hydroxylated monoclinic HfO₂(1̄11) surface (2.3 terminal OH/nm², 2.3 bridging OH/nm²), surface Hf atom (bonded to 6 O, and to Cl of the adsorbate; 1.9 Å below the adsorbate-free surface's top heavy atom; one of 2 alike) beside intact adsorbed MoOCl4, coverage 0.76 × 10¹⁴ cm⁻² / PBEsol ΔSCF on r2SCAN+rVV10 geometries (remark: its lab check passed, but had no case like this; partly dissociated, with a bond stretched by over 18%; its calibration, in a metal, may not carry over; a bond of the surface opens; less sure for a transition metal in a compound) / core-level Hf 4f7/2 binding energy (from the vacuum level of the adsorbate-free surface, calibrated to one measured line) 20.89 eV